First-principles data

compound; symmetry; case; method; ΔEf [eV]
ZrIr3B4; P63/m; neutral B vacancy, site 2b at 0 0 0, B-rich; DFT (r2SCAN); -0.25